Simulation summary

C₁₂H₃₂Se₂Si₄ (P1̄, no. 2) was studied in r2SCAN+rVV10, where its electron effective mass along a direction 28° from [011̄] equals 0.91 m₀, its m_e* at 5° from a equals 1.6 m₀ and its electron m* at 19° relative to the a–b plane normal equals 2.2 m₀.

NaLi₂Co(CO₃)(PO₄) (P2₁, no. 4) was studied in HSE06, where its maximum absolute local magnetic moment on Co (atomic-sphere integration) equals 2.62 μ_B.

SrAu₂In₂ (I4/mmm, no. 139) was studied in r2SCAN, where its principal component of the electric field gradient at the strontium site equals 4.59 ×10²¹ V/m², its η_Q(Sr) equals 0.00, its Sr quadrupolar coupling constant C_Q (absolute value) equals 33.9 MHz, its highest NQR transition frequency for Sr equals 5.65 MHz, its principal component of the electric field gradient at the indium site equals -3.92 ×10²¹ V/m² and its η_Q(In) equals 0.00.

Within r2SCAN, Mg₆PdPt₂ (P3̄m1, no. 164) is found to have a ⟨q_Bader⟩(Mg) of 1.51 e, a ⟨q_Bader⟩(Pd) of -1.71 e and a ⟨q_Bader⟩(Pt) of -3.69 e.

Within r2SCAN+rVV10, TaMoSe4 (P-6m2) is found to have a G of 30.1 GPa, a Young modulus of 74.9 GPa, a lateral contraction ratio ν of 0.25, a density ρ of 7.63 g/cm³, a B of 38.5 GPa and a Ranganathan–Ostoja-Starzewski anisotropy index of 4.8.

Within r2SCAN shifted to the HSE06 gap, NaCu₃TiS₄ (P4̄3m, no. 215) is found to have a long-wavelength refractive index of 2.41, an electronic part of the relative permittivity (ε_el) of 5.79, a 589 nm refractive index of 2.59, an Abbe number of 9.3, a lowest photon energy with direct absorption coefficient α_dir ≥ 1 μm⁻¹ of 3.21 eV and a theoretical offset of the absorption onset above the band gap of 0.48 eV.

Rh₆IrZn (C2/m, no. 12) was studied in r2SCAN, where its shortest Rh–Zn bond length equals 2.65 angstrom, its shortest Rh–Ir bond length equals 2.67 angstrom and its closest Rh–Rh contact distance equals 2.67 angstrom.

Na(H₃PO₄)(H₂PO₄) (P2₁/c, no. 14) was studied in HSE06, where its theoretical band-gap energy equals 7.57 eV.

Within r2SCAN, C₁₂H₁₆O₇ (P1̄, no. 2) is found to have a bandgap (r2SCAN, SOC not included) of 3.78 eV.

Within r2SCAN, Y₄Si₇ (Pmm2, no. 25) is found to have a ρλ product along the least favorable axis of 40.1 ×10⁻¹⁶ Ω m².

Within r2SCAN, CoSb₂ (Pnnm, no. 58) is found to have a B_0 of 107 GPa.

Within r2SCAN+U+rVV10, TlFe₂Br₆Cl₂ (P3̄, no. 147) is found to have a magnetization M of 0.82 Bohr magnetons per atom.

MAX-phase Ti₂GaC was studied in r2SCAN, where its unscreened free-carrier plasma energy ħω_p equals 3.89 eV, its smallest principal Drude plasma energy ħω_p equals 1.95 eV, its lowest plasmon excitation energy equals 16.62 eV, its opaque-surface solar absorptance α_sol equals 48 %, its fraction of daylight transmitted by a 10-nm-thick film equals 23 % and its width of the hyperbolic region equals 0.00 eV.

Within r2SCAN+rVV10, SbTe₃ (C2/m, no. 12) is found to have a N(E_F) with SOC of 0.56 per eV per atom.

Y₂Pd₃CuSn₄ (P4̄m2, no. 115) was studied in r2SCAN, where its theoretical band-gap energy equals 0.00 eV.

FePd₅Ag₂ (I4/mmm, no. 139) was studied in r2SCAN, where its cell volume per atom equals 15.2 Å3/atom.

Within r2SCAN, YMo₆Se₈ (R3̄, no. 148) is found to have an absorptive part of the interband relative permittivity at 0.5 eV of 8.2, an absorptive part of the interband relative permittivity at 0.75 eV of 3.9, an absorptive part of the interband relative permittivity at 1 eV of 2.3, an absorptive part of the interband relative permittivity at 1.25 eV of 3.2, an absorptive part of the interband relative permittivity at 1.5 eV of 5.2 and an absorptive part of the interband relative permittivity at 2 eV of 12.

Sr3Ce3NpN8 (R-3m) was studied in r2SCAN, where its theoretical band-gap energy equals 0.95 eV.

Ag₂Al₃ (R3̄m, no. 166) was studied in r2SCAN, where its 450 nm reflectance equals 72 %, its 550 nm reflectance equals 77 %, its 633 nm reflectance equals 81 % and its 650 nm reflectance equals 81 %.

Within r2SCAN+rVV10 shifted to the HSE06 gap, Li₃BiO(OH)₄·2H₂O (P1̄, no. 2) is found to have a refractive index n for 589 nm light polarised at 21° to the c axis of 1.75, a n (λ = 589 nm, E at 18° to a) of 1.77 and a refractive index at 589 nm in a direction 21° from the b axis of 1.80.

Within r2SCAN, Cu₁₃Zn₃ (P6̄m2, no. 187) is found to have a D(E_F) of 0.26 per eV per atom.

Ta₂Ni₃Rh₃ (Pmmm, no. 47) was studied in r2SCAN (remark: metallic, and in good metals electrons carry most of the heat), where its K/G equals 2.07, its longitudinal sound velocity v_L equals 5.70 km/s, its shear wave velocity equals 3.09 km/s, its v_m equals 3.45 km/s, its characteristic Debye temperature Θ equals 434 K and its lower limit of lattice thermal conductivity equals 1.2 W m-1 K-1.

Within r2SCAN+U+rVV10, Mn₃PtO₈ (R3̄m, no. 166) is found to have an effective hole mass parallel to the ab plane of 2.4 m₀ and a hole mass parallel to the c-axis of 2.8 m₀.

NbVPd4 (C2/m) was studied in r2SCAN, where its V quadrupolar coupling constant C_Q (absolute value) equals 2.33 MHz and its highest NQR transition frequency for V equals 0.468 MHz.